At the r²SCAN level, In3Ga4PAs6 (No. 8) shows a unit cell dimension a of 17.99 Å, a cell length b of 4.117 Å, a c-axis lattice parameter of 10.08 Å and an interaxial angle β in the conventional cell of 112.0 deg.

At the LDA level, V3Cr3W2 (No. 5) shows a D(E) averaged from about 0.4 eV below to about 0.4 eV above EF of 0.732 states/eV per atom.

According to optPBE-vdW, substitutional chlorine on the oxygen site (site 4 of 4) in RbSO4F (No. 2) (substituted fraction x = 1/16) has a net spin magnetisation per cell of 1.001 μB and a largest local magnetic moment (spin contribution) of 0.440 μB.

According to vdW-DF-cx, a neutral iridium vacancy in LaIr2GeSi (No. 107) (simulation box of 25 atoms) has a D(E) averaged from about 0.4 eV below to about 0.4 eV above EF of 0.429 states/eV per atom.

At the r²SCAN level, substitutional tellurium on the gallium site in InGaO3 II (25% Te doping) shows a c-axis lattice parameter of 12.16 Å, a mean distance between the dopant and its 5 nearest neighbours of 2.224 Å and a change in cell volume per atom of 4.745 %.

According to HSE06, a neutral zinc vacancy in ZnO (No. 61) (in the zinc-rich limit, using a cell of 32 atoms) (remark: doubtful: it includes the strain energy of another functional's geometry) has a defect formation enthalpy ΔHf of 7.02 eV.

According to v2-sregTM, Cs2TeCl4Br2(100) surface (No. 139) (slab thickness = 7.5 Å) has a conduction band minimum below the vacuum level of 3.58 eV.

According to GGA-PBEsol, a neutral aluminum-on-gold antisite (9-fold site) in Sr2Au2Al (No. 12) (30-atom cell, μi = μi(pure element)) has a defect formation enthalpy ΔHf of 1.11 eV.

At the SOGGA11-X level, a neutral oxygen vacancy (4-fold site) in Ba3SiO5 (No. 215) (simulation box of 36 atoms) shows a calculated widest DOS gap near the Fermi level EF of 4.549 eV and a calculated electronic gap between occupied and empty levels of 4.549 eV.

At the r²SCAN level, substitutional barium on the calcium site (next to 8 Ge and 4 Pt) in Ca2PtGe3 (No. 191) (substituted fraction x = 1/8) shows a ΔE_sub of 0.44 eV.

According to HSE06, substitutional zinc on the tantalum site in alpha-Ta2C (No. 164) (substituted fraction x = 1/18) (remark: doubtful: it includes the strain energy of another functional's geometry) has a ΔE_sub of 3.36 eV.

At the GGA-PBEsol level, FeCo2Al8(001) surface (No. 71) (slab thickness = 10.6 Å) (remark: not the ground state) shows an electron work function of 4.57 eV.

At the GGA-PBEsol level, substitutional antimony on the tellurium site (site 2 of 4) in a sheet of TaMoTe4 (substituted fraction x = 1/24) shows a D(E) averaged from about 0.4 eV below to about 0.4 eV above EF of 0.378 states/eV per atom.

At the r²SCAN level, substitutional nitrogen on the oxygen site (site 1 of 3) in Yb2Si2O7 (No. 12) (14.3% N doping) shows a unit cell dimension a of 6.873 Å, a cell length b of 8.810 Å, a c-axis lattice parameter of 4.794 Å, a mean distance between the dopant and its 2 nearest neighbours of 1.687 Å and a change in cell volume per atom of 1.105 %.

According to GGA-PBEsol, Ca2Pt4Al3Si (No. 115) has a D(E) averaged from about 0.4 eV below to about 0.4 eV above EF of 0.467 states/eV per atom.

According to PET-OMAD-S (machine-learned potential), a neutral gold vacancy (next to 2 Au and 6 Sn) in Au2InSn3 (No. 187) (36-atom cell, μi = μi(pure element)) has a defect formation enthalpy ΔHf of 0.63 eV.